First-principles data

WPt2Te6, two-dimensional crystal by HSEsol → WF 4.17 eV
CoO2, two-dimensional crystal, uniaxial strain of +3.2% in the sheet plane, transverse to the shortest primitive vector by LDA → WF 7.93 eV
Si, sheet by HSEsol → WF 4.68 eV
MoReSe4, two-dimensional crystal by r2SCAN → WF 4.41 eV
Ti2Sn2SSe7, two-dimensional crystal by PBEsol → WF 5.77 eV
NbSnTe4, two-dimensional crystal by WC (remark: doubtful) → WF 5.01 eV
CuSnO2, two-dimensional crystal, uniaxial strain of -0.8% in the sheet plane, transverse to the shortest primitive vector by optB86b-vdW (remark: doubtful) → WF 5.39 eV
ordered GeS0.5Se1.5, two-dimensional crystal by PBE (remark: doubtful) → WF 5.47 eV
SnV2S6, two-dimensional crystal, in the SnPt2S6 lattice by PBEsol (remark: doubtful) → WF 5.90 eV
GaSbSe3, two-dimensional crystal, ε_biax = +2% in plane by LDA → WF 4.51 eV
FeI2, two-dimensional crystal by PW91 → WF 5.02 eV
MoReS4, sheet by PBEsol → WF 4.53 eV